| Compound | System | Method | Remark | Result |
|---|---|---|---|---|
| metathesis reaction Nb(CH3O)5 + AlCl3 → Nb(CH3O)4Cl + Al(CH3O)Cl2 in the gas phase | - | PBE0-D3(BJ)//ωB97X-D3(BJ) | not checked against measurements | 298 K reaction enthalpy -21.6 kJ mol⁻¹ |
| bimolecular oxidative-addition reaction between PtCl2(CO)(g) and HBr(g) producing PtHBrCl2(CO)(g) | - | PW6B95-D3(BJ)//ωB97X-D3(BJ) | the same calculation in ωB97M-V missed its lab check on transition metals' reaction enthalpies | 298 K reaction enthalpy -19.9 kJ mol⁻¹ |
| MoO2(CH3O)Br + CH3OH → MoO2(CH3O)2 + HBr (gas-phase protonolysis) | - | ωB97M-V//ωB97X-D3(BJ) | this method missed its lab check on transition metals' reaction enthalpies | 298 K reaction enthalpy 18.5 kJ mol⁻¹; Δ_rG(100 °C, 1 bar) 26.5 kJ mol⁻¹; Δ_rG(200 °C, 1 bar) 29.2 kJ mol⁻¹; Δ_rG(300 °C, 1 bar) 31.8 kJ mol⁻¹; Δ_rG(400 °C, 1 bar) 34.4 kJ mol⁻¹ |
| gas-phase reaction of CoCl2 with (CH3)3CNH2 giving Co((CH3)3CNH)Cl and HCl | - | ωB97M-V//ωB97X-D3(BJ) | this method missed its lab check on transition metals' reaction enthalpies | 298 K reaction enthalpy 82.8 kJ mol⁻¹; Δ_rG(100 °C, 1 bar) 85.0 kJ mol⁻¹; Δ_rG(200 °C, 1 bar) 85.9 kJ mol⁻¹; Δ_rG(300 °C, 1 bar) 86.6 kJ mol⁻¹; Δ_rG(400 °C, 1 bar) 87.4 kJ mol⁻¹ |
| metathesis reaction Ti(CH3)Cl3 + SiH2Cl2 → TiHCl3 + SiHCl2CH3 in the gas phase | - | ωB97M-V//ωB97X-D3(BJ) | not checked against measurements | 298 K reaction enthalpy -2.2 kJ mol⁻¹; Δ_rG(100 °C, 1 bar) -3.9 kJ mol⁻¹; Δ_rG(200 °C, 1 bar) -4.4 kJ mol⁻¹; Δ_rG(300 °C, 1 bar) -4.8 kJ mol⁻¹; Δ_rG(400 °C, 1 bar) -5.2 kJ mol⁻¹ |
| gas-phase reaction Si(OCH3)3(CH2CH2CH3) + cyclo[NHSiH2NHSiH2] → Si(OCH3)2(CH2CH2CH3)(NHSiH2NHSiH2OCH3) | second reactant: a molecular model of a silazane ring of two Si; surface modeled: silicon nitride | PBE0-D3(BJ)//ωB97X-D3(BJ) | not checked against measurements; a structure keeps a stray imaginary mode | 298 K reaction enthalpy -115.4 kJ mol⁻¹ |
| bimolecular oxidative-addition reaction between RhCl3(g) and N2H4(g) producing Rh(NH2)2Cl3(g) | - | r2SCAN-D4//ωB97X-D3(BJ) | the same calculation in ωB97M-V missed its lab check on transition metals' reaction enthalpies; a ground state's spin is unsure | 298 K reaction enthalpy -219.4 kJ mol⁻¹ |
| Ta(NH2)3I2 + NH3 → Ta(NH2)4I + HI (gas-phase protonolysis) | - | CCSD(T)//ωB97X-D3(BJ) | the same calculation in ωB97M-V missed its lab check on transition metals' reaction enthalpies | 298 K reaction enthalpy 50.6 kJ mol⁻¹ |
| gas-phase ligand exchange RhCl3 + Si(CH3)3(N(CH3)2) → Rh(N(CH3)2)Cl2 + SiCl(CH3)3 | - | CCSD(T)//ωB97X-D3(BJ) | not checked against measurements; a ground state's spin is unsure | 298 K reaction enthalpy -75.3 kJ mol⁻¹ |
| gas-phase protolysis Ir(acac)(cod) + (CH3)2NNH2 → Ir(CH3N(CH3)NH)(cod) + Hacac | Hacac: acetylacetone (enol), acac: acetylacetonate, cod: 1,5-cyclooctadiene | PBE0-D3(BJ)//ωB97X-D3(BJ) | the same calculation in ωB97M-V missed its lab check on transition metals' reaction enthalpies | 298 K reaction enthalpy 92.2 kJ mol⁻¹ |
| gas-phase reaction Mo(MeCp)(CO)(NO) + Si(OH)3(Si(OH)3) → Mo(Si(OH)3)2(MeCp)(CO)(NO) | second reactant: a molecular model of an oxygen vacancy, which is an Si-Si bond; surface modeled: silica | PBE0-D3(BJ)//ωB97X-D3(BJ) | not checked against measurements | 298 K reaction enthalpy -206.6 kJ mol⁻¹ |
| the gas-phase protolysis Pt(MeCp)(CH3)3 + HBr → Pt(CH3)3Br + MeCpH | MeCpH: 1-methylcyclopentadiene | PBE0-D3(BJ)//ωB97X-D3(BJ) | the same calculation in ωB97M-V missed its lab check on transition metals' reaction enthalpies | 298 K reaction enthalpy 21.4 kJ mol⁻¹ |
| PtClI(CO)2 + HI → PtI2(CO)2 + HCl (gas-phase protonolysis) | - | PBE0-D3(BJ)//ωB97X-D3(BJ) | the same calculation in ωB97M-V missed its lab check on transition metals' reaction enthalpies | 298 K reaction enthalpy -49.4 kJ mol⁻¹ |
| metathesis reaction Co(CH2CHCH2)(CO)3 + SiH2I2 → CoI(CO)3 + SiH2ICH2CHCH2 in the gas phase | - | ωB97M-V//ωB97X-D3(BJ) | not checked against measurements | 298 K reaction enthalpy -41.9 kJ mol⁻¹; Δ_rG(100 °C, 1 bar) -62.2 kJ mol⁻¹; Δ_rG(200 °C, 1 bar) -66.7 kJ mol⁻¹; Δ_rG(300 °C, 1 bar) -71.2 kJ mol⁻¹; Δ_rG(400 °C, 1 bar) -75.6 kJ mol⁻¹ |
| the gas-phase protolysis Ti(OH)Cl3 + H2O → Ti(OH)2Cl2 + HCl | - | PW6B95-D3(BJ)//ωB97X-D3(BJ) | the same calculation in ωB97M-V missed its lab check on transition metals' reaction enthalpies | 298 K reaction enthalpy 16.1 kJ mol⁻¹ |
| protonolysis reaction MoF6 + CH3C(O)OH → Mo(CH3C(O)O)F5 + HF in the gas phase | - | CCSD(T)//ωB97X-D3(BJ) | the same calculation in ωB97M-V missed its lab check on transition metals' reaction enthalpies | 298 K reaction enthalpy 16.3 kJ mol⁻¹ |
| Si(OCH3)4 + CH3CH2OH → Si(OCH2CH3)(OCH3)3 + CH3OH (gas-phase protonolysis) | - | r2SCAN-D4//ωB97X-D3(BJ) | - | 298 K reaction enthalpy -1.2 kJ mol⁻¹ |
| silylation channel of the gas-phase MoOCl3 + SiH2Cl2 reaction leading to MoO(SiHCl2)Cl2 + HCl | - | ωB97M-V//ωB97X-D3(BJ) | not checked against measurements | 298 K reaction enthalpy 55.0 kJ mol⁻¹; Δ_rG(100 °C, 1 bar) 63.9 kJ mol⁻¹; Δ_rG(200 °C, 1 bar) 66.9 kJ mol⁻¹; Δ_rG(300 °C, 1 bar) 69.9 kJ mol⁻¹; Δ_rG(400 °C, 1 bar) 72.9 kJ mol⁻¹ |
| gas-phase abstraction Ru(Me-amd)2(CO)2 + CH3 → Ru(CH3NC(CH3)NCH2)(Me-amd)(CO)2 + CH4 | Me-amd: N,N'-dimethylacetamidinate | PBE0-D3(BJ)//ωB97X-D3(BJ) | the same calculation in ωB97M-V missed its lab check on transition metals' reaction enthalpies | 298 K reaction enthalpy -87.4 kJ mol⁻¹ |
| Ga(CH2)(CH3)2 + CHF3 abstraction channel of the gas-phase Ga(CH3)3 + CF3 reaction | - | ωB97M-V//ωB97X-D3(BJ) | - | 298 K reaction enthalpy -30.0 kJ mol⁻¹; Δ_rG(100 °C, 1 bar) -31.1 kJ mol⁻¹; Δ_rG(200 °C, 1 bar) -31.9 kJ mol⁻¹; Δ_rG(300 °C, 1 bar) -32.7 kJ mol⁻¹; Δ_rG(400 °C, 1 bar) -33.6 kJ mol⁻¹ |
| bimolecular gas-phase addition step SiH2Cl2 + RuOF4 → Ru(SiH2ClO)ClF4 | - | PBE0-D3(BJ)//ωB97X-D3(BJ) | not checked against measurements; spin-contaminated; a species has a lower, rearranged form | 298 K reaction enthalpy 5.5 kJ mol⁻¹ |
| gas-phase redistribution reaction Al(C2H5)2(CH3) + Al(CH3)3 → 2 Al(C2H5)(CH3)2 | - | CCSD(T)//ωB97X-D3(BJ) | not checked against measurements | 298 K reaction enthalpy -0.3 kJ mol⁻¹ |
| Hf(OH)F3 + H2O → Hf(OH)2F2 + HF (gas-phase protonolysis) | - | CCSD(T)//ωB97X-D3(BJ) | the same calculation in ωB97M-V missed its lab check on transition metals' reaction enthalpies | 298 K reaction enthalpy 42.1 kJ mol⁻¹ |
| gas-phase reaction Sc(MeCp)3 + NH3 → Sc(MeCp)2(NH2) + MeCpH | - | r2SCAN-D4//PBE0-D3(BJ) | not checked against measurements | ΔH_298K for the reaction 9.9 kJ mol⁻¹ |
| gas-phase reaction RuI3 + H2 → RuHI2 + HI | - | CCSD(T)//PBE0-D3(BJ) | not checked against measurements; the program warned about an electronic state | ΔH_298K for the reaction 64.2 kJ mol⁻¹ |
| Ti(NH2)Cl3 + NH3 → Ti(NH2)2Cl2 + HCl (gas-phase protonolysis) | - | ωB97M-V//ωB97X-D3(BJ) | this method missed its lab check on transition metals' reaction enthalpies | 298 K reaction enthalpy 62.5 kJ mol⁻¹; Δ_rG(100 °C, 1 bar) 67.6 kJ mol⁻¹; Δ_rG(200 °C, 1 bar) 68.3 kJ mol⁻¹; Δ_rG(300 °C, 1 bar) 68.7 kJ mol⁻¹; Δ_rG(400 °C, 1 bar) 68.8 kJ mol⁻¹ |
| gas-phase abstraction Sc(MeCp)3 + OH → Sc(cyclo[C(CH2)CHCHCHCH])(MeCp)2 + H2O | - | PBE0-D3(BJ)//ωB97X-D3(BJ) | the same calculation in ωB97M-V missed its lab check on transition metals' reaction enthalpies | 298 K reaction enthalpy -145.8 kJ mol⁻¹ |
| gas-phase abstraction MoO2(acac)2 + OH → MoO2(CH3C(O)CHC(CH2)O)(acac) + H2O | acac: acetylacetonate | r2SCAN-D4//ωB97X-D3(BJ) | the same calculation in ωB97M-V missed its lab check on transition metals' reaction enthalpies | 298 K reaction enthalpy -110.6 kJ mol⁻¹ |
| the gas-phase ligand exchange Zr(N(CH3)2)4 + AlH3 → ZrH(N(CH3)2)3 + AlH2(N(CH3)2) | - | PBE0-D3(BJ)//ωB97X-D3(BJ) | not checked against measurements | 298 K reaction enthalpy -3.0 kJ mol⁻¹ |
| gas-phase ligand exchange Ir(CH2CHCHCH2)Cp + Al(CH3)3 → Ir(CH2CHCHCH2)(CH3) + Al(CH3)2Cp | - | ωB97M-V//ωB97X-D3(BJ) | not checked against measurements | 298 K reaction enthalpy 184.1 kJ mol⁻¹; Δ_rG(100 °C, 1 bar) 175.0 kJ mol⁻¹; Δ_rG(200 °C, 1 bar) 172.5 kJ mol⁻¹; Δ_rG(300 °C, 1 bar) 169.9 kJ mol⁻¹; Δ_rG(400 °C, 1 bar) 167.3 kJ mol⁻¹ |
| the gas-phase protolysis GaF3 + HN(CH3)2 → Ga(N(CH3)2)F2 + HF | - | PBE0-D3(BJ)//ωB97X-D3(BJ) | - | 298 K reaction enthalpy 18.3 kJ mol⁻¹ |
| metathesis reaction TaF5 + Ga(CH3)3 → Ta(CH3)F4 + Ga(CH3)2F in the gas phase | - | PW6B95-D3(BJ)//ωB97X-D3(BJ) | not checked against measurements | 298 K reaction enthalpy 30.0 kJ mol⁻¹ |